Formula; System; Method; Remark; a_iso(²⁷Al) [MHz]; Axial part b of the aluminum-27 hyperfine interaction (A∥ = A_iso + 2b) [MHz]
AlN; Zn_Al–Li_Al, charge 0, spin 3/2, about Cs symmetry, nucleus: Al with 4 N at 1.87 to 1.89 Å, 1.89 Å from the atom with the most spin, mean of 2 alike, the lower in isotropic coupling's size of 2 such; PBEsol on HSE06 geometries; the isotropic part lacks core polarization; -6.46; 0.31